[optB88-vdW] B₂NP in R3m, No. 160, biaxial ε_∥ = +1.5%, (0001) plane: lowest optical-branch frequency at the BZ center (negative for an imaginary mode) = 305.7 cm⁻¹
[PBE] GaAs in P4/mmm: elastic modulus C44 = 4.08 GPa, Poisson's ratio (Voigt–Reuss–Hill average) = 0.374, Vickers hardness predicted by an empirical model = 2.234 GPa; vs measured: GaAs (F-43m): Poisson's ratio = 0.24, microindentation hardness = 7.21 GPa
[rev-vdW-DF2] Hf₂SnGeO₈ in Cmmm, No. 65, +1.5% biaxial (010) strain at constant perpendicular cell length: theoretical band gap E_g = 1.7 eV
[MACE-MPA-0 (machine-learned potential)] AuInO2 in R-3m: E_f = -1.1 eV/atom
[PBE] KNiO₂ in I4̄2d, No. 122: volume per atom = 15 Å^3/atom
[rVV10] rocksalt InN (remark: doubtful): density of states within about 0.2 eV of the Fermi energy = 0.030 states/eV per atom
[PBE] CrRe₁₃B₆ in P3m1, No. 156: E_f = -0.2 eV/atom
[HSE06@PBE] MgCdZn₂O₄ in Cm, No. 8: theoretical lowest direct band-gap energy E_dir = 2.465 eV
[PBEsol] CuInSSe in Pmm2, No. 25: lattice constant a = 3.992 Å, cell length b = 4.006 Å, length of lattice vector c = 5.605 Å, ρ = 5.361 g/cm3, average nearest-neighbor distance ⟨d_NN⟩ = 2.371 Å, shortest Se–neighbor distance in the first coordination shell = 2.415 Å
[r2SCAN] Hf2Zr3VN6 in C2: lattice constant a = 5.518 Å, cell length b = 9.595 Å, length of lattice vector c = 5.490 Å, ρ = 9.264 g/cm3, average nearest-neighbor distance ⟨d_NN⟩ = 2.227 Å, ∠(a, c) of the conventional cell = 109.2 deg
[rigid-ion Morse (force field)] Mg₅Zn₂O₇ in I4/mmm, No. 139, uniaxially strained by +1.2% along [001]: E_strain = 0.965 meV/atom, σ_uniaxial (tensile > 0) = 2.687 GPa
[MACE-MPA-0 (machine-learned potential)] Lu₂GaAlO₆ in R3, No. 146 (remark: without LO-TO splitting): ω_max(Γ) = 657 cm⁻¹
[GW (G0W0 from PBE)] zincblende MgSe in F4̄3m, No. 216: theoretical band gap E_g = 4.1 eV; vs measured: band gap = 4.05 eV (zinc blende, 300 K)
[HSEsol] YScO₃ in P2/m, No. 10: theoretical lowest direct band-gap energy E_dir = 5.446 eV
[rigid-ion Morse (force field)] ordered Mg₀.₂₅Zn₀.₇₅O in P3m1, No. 156, biaxial ε_∥ = -1.2%, (0001) plane: volume per atom = 12 Å^3/atom
[PET-OMat-S (machine-learned potential)] Fe₄O₃S₃ in R32, No. 155 (remark: not the ground state): volume per atom = 15 Å^3/atom